Crystal & Symmetry & Method & Bulk resistivity at room temperature [micro-ohm cm] \\
\hline
tetragonal Pd$_5$AlP & P4/mmm & PBEsol & 13.4 \\
hexagonal K$_2$Cu$_3$S$_3$ & P$\bar{6}$2m & r2SCAN & 28.8 \\
rhombohedral CuTe & R$\bar{3}$m & r2SCAN & 26.6 \\
rhombohedral CoBe$_3$Zn$_2$ & R$\bar{3}$m & PBEsol & 9.6 \\